Computed values

Hf dissolved in pentatitanium trisilicide (Ti5Si3) (space group P63/mcm) (element-rich limits at μ_i = μ_i(pure element) or where a vacancy formation energy reaches zero, other compounds neglected) was studied in DFT-r2SCAN (remark: this method missed its lab check; this route is in doubt), where its equilibrium activation energy Q for diffusion via Ti vacancies in the Ti-rich limit, measured from its lowest-energy site equals 5.77 eV and its Si-rich equilibrium activation enthalpy of diffusion via V_Ti, with its most stable site as the zero of energy equals 4.47 eV.

Within RPBE on r²SCAN geometries, Be dissolved in titanium monocarbide (TiC) (space group Fm-3m) (element-rich limits at μ_i = μ_i(pure element) or where a vacancy formation energy reaches zero, other compounds neglected) (remark: the same calculation in r2SCAN missed its lab check; this route is in doubt) is found to have an equilibrium activation energy Q for diffusion via Ti vacancies in the Ti-rich limit, measured from its lowest-energy site of 8.69 eV and a C-rich equilibrium activation enthalpy of diffusion via V_Ti, with its most stable site as the zero of energy of 7.55 eV.